Task: estimate the HSE result for monoclinic NiCu2O2 [C2/c, #15] (spins up-up-down-down) (remark: doubtful: the k-mesh, or the interpolation on it, may be too coarse).
Answer: relative energy E_rel (ferromagnetic start = 0) 6.600 meV per Ni atom